## orthorhombic lanthanum indate, Znᵢ defect
r²SCAN results
insertion voltage for a single Zn atom: -2.23 V
V(host + one Zn atom) − V(host): 25.8 Å^3
change in total magnetization of the cell upon insertion of one Zn atom: 0.00 μB

## Cs16Ag7SrNd8Br48 [Fm-3m]
HSEsol results
remark: 4f moments left out
net spin moment: 0.0 μB/atom

## wolframite-type scandium tantalate
a search for hops corrected in HSE06 (with a learned potential, which alone relaxed some or all structures) results
E_m (Cu_i, lowest-barrier path, HSE06): 0.486 eV

## ordered Cd₀.₂₅Zn₀.₇₅Se [#215], Va_Se× defect, in the selenium-rich limit
HSE06 results
energy of formation: 3.4 eV